Ta5W4 (I4/mmm)
functional: r2SCAN meta-GGA
cell volume per atom: 17.0 Å³/atom